First-principles data

compound; case; functional; remark; result
isolated slab with 5 metal-atom layers built from bulk P21/c ZrO₂ in the (111) orientation; HCl adsorbed on both faces, 1 per 49 Å² on each; r2SCAN+rVV10; not checked against measurements; "mean cation Bader charge in cation layer 1 (counted from the surface, mean of both faces) 2.65 e; mean cation Bader charge in cation layer 2 (counted from the surface, mean of both faces) 2.67 e; mean cation Bader charge in cation layer 3 (counted from the surface, mean of both faces) 2.67 e"
isolated slab with 3 metal-atom layers built from bulk P21/c HfO₂ in the (1̄11) orientation; clean slab; r2SCAN+rVV10; not checked against measurements; "mean cation Bader charge in cation layer 1 (counted from the surface, mean of both faces) 2.63 e; mean cation Bader charge in cation layer 2 (counted from the surface, mean of both faces) 2.66 e"
freestanding (100)-oriented Hf₀.₅Zr₀.₅O₂ thin film 6 cation layers thick, cut from the ferroelectric orthorhombic Pca2_1 phase; polar c axis, layer-by-layer Hf/Zr ordering, 2 adsorbed HF per face per 26 Å² surface unit cell; r2SCAN+rVV10; not checked against measurements; "mean cation Bader charge in cation layer 1 (counted from the polarization's positive face) 2.72 e; mean cation Bader charge in cation layer 2 (counted from the polarization's positive face) 2.67 e; mean cation Bader charge in cation layer 3 (counted from the polarization's positive face) 2.67 e; mean cation Bader charge in cation layer 4 (counted from the polarization's positive face) 2.67 e; mean cation Bader charge in cation layer 5 (counted from the polarization's positive face) 2.67 e; mean cation Bader charge in cation layer 6 (counted from the polarization's positive face) 2.72 e"